First-principles data

compound; symmetry; case; functional; remark; result
monoclinic GaAl7N8; Cm; iron interstitial (Fe(i)), alloy with an ordered atomic arrangement; DD-RSH-CAM; "a lower state may be missing; a further charge may be stable; this method missed its lab check"; highest stable charge q 3 e
Si2CN4; Aea2; S on N's site, on the 8b site with 1 C neighbours at a mean 1.21 Å; r²SCAN with HSE06 band edges; this method missed its lab check; "highest stable charge q 1 e; q_min (lowest stable charge state) -1 e"